Computed values

Co (Fm-3m, cubic)
functional: DFT-PBEsol
cell parameter a: 3.465 Å
ρ_calc: 9.409 g cm⁻³
mean nearest-neighbour (NN) spacing: 2.450 Å
experiment: a = 3.548 Å (α, fcc, phase not stable at room temperature, measurement temperature unclear), density = 8.8 g/cm³ (fcc, 298 K)

PbAl2ZrO6 (R32, rhombohedral)
functional: DFT (r2SCAN)
ρ_calc: 7.122 g cm⁻³
mean nearest-neighbour (NN) spacing: 1.972 Å
cell parameter a: 5.296 Å
unit-cell edge length c: 12.91 Å
mean Pb-site bond distance (CN = 12): 2.675 Å

AuCd (P6_3/mmc, hexagonal)
functional: DFT (r2SCAN)
remark: without LO-TO splitting
top zone-centre optical mode: 170 cm^-1

Fe3Co2 (C2/m, monoclinic)
functional: PET-OMat-S (machine-learned potential)
shear modulus (VRH average): 88.91 GPa
Hill Young's modulus E_H: 228.1 GPa